KLiBe2Cl6 (R-3) by r2SCAN+rVV10 shifted to the HSE06 gap => refractive index at long wavelengths 1.60, electronic permittivity 2.57, refractive index at 589 nm 1.62, birefringence at long wavelengths 0.063, birefringence at 589 nm 0.066, Abbe number 53
C12H9ClN2S (P-1) by r2SCAN+rVV10 shifted to the HSE06 gap => refractive index at long wavelengths 1.89, electronic permittivity 3.56, refractive index at 589 nm 1.96, birefringence at long wavelengths 0.610, birefringence at 589 nm 0.724, Abbe number 14
Cs2Rb2ZnAs2 (R-3m) by r2SCAN+rVV10 shifted to the HSE06 gap => refractive index at long wavelengths 2.28, electronic permittivity 5.22, refractive index at 589 nm 2.80, birefringence at long wavelengths 0.417, birefringence at 589 nm 0.709, onset of direct absorption at 1 per μm 2.12 eV
SrZnAsH (P4/nmm) by r2SCAN shifted to the HSE06 gap => refractive index at long wavelengths 2.83, electronic permittivity 8.01, refractive index at 589 nm 3.15, birefringence at long wavelengths 0.088, birefringence at 589 nm 0.115, onset of direct absorption at 1 per μm 2.68 eV